Computed values

Formula	Space group	Case	Functional	Remark	Result
InGaZnO4	No. 10	oxygen divacancy, Ga and Zn ordered in rows, charge +1, spin 1/2, on the O site with 3 In and 1 Zn at a mean 2.12 Å and the O site with 3 In and 1 Zn at a mean 2.12 Å, about C2h symmetry, nucleus: O with 1 Ga at 1.94 Å and 3 In at 2.19 to 2.24 Å, 2.19 Å from the atom with the most spin, mean of 4 alike	PBEsol on HSE06 geometries	this charge is never the stable one	isotropic ¹⁷O hyperfine coupling a -23.6 MHz; axial ¹⁷O hyperfine coupling b (A∥ = a + 2b) -1.91 MHz; quadrupole coupling eQVzz/h of ¹⁷O -1.53 MHz; net spin on the atom (in its Voronoi cell) 0.018 electrons
monoclinic HfO2	No. 14	Sn replacing Hf adjacent to an O interstitial, charge +1, spin 1/2, about C1 symmetry, nucleus: O with 1 O at 1.37 Å, 2 Hf at 2.16 to 2.26 Å and 1 Sn at 2.40 Å, 1.37 Å from the atom with the most spin	DD-PBE0 on HSE06 geometries	-	isotropic ¹⁷O hyperfine coupling a -17.0 MHz; axial ¹⁷O hyperfine coupling b (A∥ = a + 2b) -31.2 MHz; quadrupole coupling eQVzz/h of ¹⁷O -15.4 MHz; net spin on the atom (in its Voronoi cell) 0.154 electrons
alpha-Al2O3	-	La replacing Al adjacent to Zr replacing Al, charge 0, spin 1/2, about C3 symmetry, nucleus: O with 2 Al at 1.83 Å, 1 Zr at 2.13 Å and 1 La at 2.48 Å, 2.13 Å from the atom with the most spin, mean of 3 alike	DD-PBE0 on HSE06 geometries	-	isotropic ¹⁷O hyperfine coupling a -1.08 MHz; axial ¹⁷O hyperfine coupling b (A∥ = a + 2b) -3.59 MHz; quadrupole coupling eQVzz/h of ¹⁷O -3.64 MHz; net spin on the atom (in its Voronoi cell) 0.044 electrons
hafnon (HfSiO4)	-	P replacing Si adjacent to a Si-on-Hf antisite, charge 0, spin 1/2, about C1 symmetry, nucleus: O with 2 Si at 1.66 to 1.77 Å and 1 Hf at 2.29 Å, 1.77 Å from the atom with the most spin	PBEsol on HSE06 geometries	-	isotropic ¹⁷O hyperfine coupling a -82.7 MHz; axial ¹⁷O hyperfine coupling b (A∥ = a + 2b) -8.01 MHz; quadrupole coupling eQVzz/h of ¹⁷O -4.72 MHz; net spin on the atom (in its Voronoi cell) 0.055 electrons
monoclinic ZrO2	-	Ag replacing Zr, charge +2, spin 1/2, about C1 symmetry, nucleus: O with 4 Zr at 2.16 to 2.28 Å, 2.54 Å from the atom with the most spin	r²SCAN on HSE06 geometries	a lower, rearranged state exists; in a test radical the isotropic part was over 25% off the all-electron value	isotropic ¹⁷O hyperfine coupling a -7.66 MHz; axial ¹⁷O hyperfine coupling b (A∥ = a + 2b) -6.01 MHz
zircon-type ZrSiO4	-	vacancy on the O sublattice, charge +1, spin 1/2, about Cs symmetry, nucleus: O with 1 Si at 1.61 Å and 2 Zr at 2.23 to 2.24 Å, 1.61 Å from the atom with the most spin	HSE06 hybrid DFT	this charge is never the stable one	isotropic ¹⁷O hyperfine coupling a -49.7 MHz; axial ¹⁷O hyperfine coupling b (A∥ = a + 2b) -13.5 MHz; quadrupole coupling eQVzz/h of ¹⁷O 3.57 MHz; field-gradient asymmetry η 0.88; net spin on the atom (in its Voronoi cell) 0.084 electrons; net s spin on the atom (in its PAW sphere) 0.006 electrons
rocksalt MgO	-	Al replacing Mg adjacent to a H interstitial, charge +1, spin 1/2, about Cs symmetry, nucleus: O with 1 H at 1.97 Å and 6 Mg at 2.06 to 2.18 Å, 1.97 Å from the atom with the most spin	PBEsol on HSE06 geometries	this charge is never the stable one	isotropic ¹⁷O hyperfine coupling a -64.3 MHz; axial ¹⁷O hyperfine coupling b (A∥ = a + 2b) -16.1 MHz; quadrupole coupling eQVzz/h of ¹⁷O -0.43 MHz; net spin on the atom (in its Voronoi cell) 0.100 electrons
quartz (SiO2)	No. 154	S replacing O adjacent to a Na interstitial, charge 0, spin 1/2, about C1 symmetry, nucleus: O with 2 Si at 1.59 to 1.70 Å and 1 Na at 2.17 Å, 1.7 Å from the atom with the most spin	r²SCAN on HSE06 geometries	in a test radical the isotropic part was over 25% off the all-electron value	isotropic ¹⁷O hyperfine coupling a -30.8 MHz; axial ¹⁷O hyperfine coupling b (A∥ = a + 2b) -2.21 MHz
HfZrO4	No. 7	Fe replacing Hf, polar orthorhombic phase, Hf and Zr in alternate (001) planes, charge +1, spin 5/2, about C1 symmetry, nucleus: O with 2 Hf at 2.02 to 2.21 Å and 1 Zr at 2.16 Å, 4.0 Å from the atom with the most spin	PBEsol on HSE06 geometries	a lower, rearranged state exists; not a gapped ground state in this method	isotropic ¹⁷O hyperfine coupling a -2.12 MHz; axial ¹⁷O hyperfine coupling b (A∥ = a + 2b) -4.12 MHz; quadrupole coupling eQVzz/h of ¹⁷O 1.84 MHz; net spin on the atom (in its Voronoi cell) 0.128 electrons
rutile GeO2	-	Au replacing Ge, charge -1, spin 1, about D2h symmetry, nucleus: O with 2 Ge at 1.82 to 1.84 Å and 1 Au at 2.08 Å, 2.08 Å from the atom with the most spin, mean of 4 alike	PBEsol on HSE06 geometries	-	isotropic ¹⁷O hyperfine coupling a -40.5 MHz; axial ¹⁷O hyperfine coupling b (A∥ = a + 2b) -13.0 MHz; quadrupole coupling eQVzz/h of ¹⁷O 8.23 MHz; net spin on the atom (in its Voronoi cell) 0.154 electrons
wurtzite ZnO	No. 186	S replacing O adjacent to a vacancy on the O sublattice, charge +1, spin 1/2, about Cs symmetry, nucleus: O with 4 Zn at 1.93 to 2.00 Å, 1.93 Å from the atom with the most spin, mean of 2 alike	HSE06 hybrid DFT	this charge is never the stable one	isotropic ¹⁷O hyperfine coupling a -13.0 MHz; axial ¹⁷O hyperfine coupling b (A∥ = a + 2b) -4.29 MHz; quadrupole coupling eQVzz/h of ¹⁷O -1.48 MHz; field-gradient asymmetry η 0.73; net spin on the atom (in its Voronoi cell) 0.025 electrons; net s spin on the atom (in its PAW sphere) 0.002 electrons
beta-Ga2O3	C2/m	Mg on Ga's site next to interstitial Ga, charge +1, spin 1/2, on the Ga site with 6 O at a mean 2.00 Å, about C1 symmetry, nucleus: O with 2 Ga at 1.82 Å and 1 Mg at 2.05 Å, 2.92 Å from the atom with the most spin	DD-PBE0 on HSE06 geometries	this charge is never the stable one	isotropic ¹⁷O hyperfine coupling a -79.1 MHz; axial ¹⁷O hyperfine coupling b (A∥ = a + 2b) -14.5 MHz; quadrupole coupling eQVzz/h of ¹⁷O 4.84 MHz; net spin on the atom (in its Voronoi cell) 0.092 electrons
cubic Y2O3	Ia-3	Fe on Y's site, charge -1, spin 2, on the Y site with 6 O at a mean 2.28 Å, about Ci symmetry, nucleus: O with 1 Fe at 2.23 Å and 3 Y at 2.24 to 2.30 Å, 2.23 Å from the atom with the most spin, mean of 2 alike	HSE06 hybrid DFT	-	isotropic ¹⁷O hyperfine coupling a -6.97 MHz; axial ¹⁷O hyperfine coupling b (A∥ = a + 2b) -1.26 MHz; quadrupole coupling eQVzz/h of ¹⁷O -1.82 MHz; field-gradient asymmetry η 0.11; net spin on the atom (in its Voronoi cell) 0.042 electrons; net s spin on the atom (in its PAW sphere) 0.003 electrons